[PBE] Ag2PdPbO4 (silver palladium lead oxide) in I-4m2: mean atomic volume = 14.3 Å³/atom
[PBE] ordered Hf0.25Zr0.75O2 in Pmmm, fixed HfTi3O8 cell: harmonic average of the effective mass of holes over crystal directions = 1.892 m₀